{"formula": "Rb2TiF8", "sg": "C2/m", "xc": "r2SCAN", "energy offset between the first and second valence bands [eV]": 0.01}
{"formula": "NbMn4Rh", "sg": "F-43m", "xc": "r2SCAN", "Nb 4d projected DOS at the Fermi level (states/eV per Nb atom)": 0.63, "Mn 3d projected DOS at the Fermi level (states/eV per Mn atom)": 0.50, "Rh 4d projected DOS at the Fermi level (states/eV per Rh atom)": 0.53}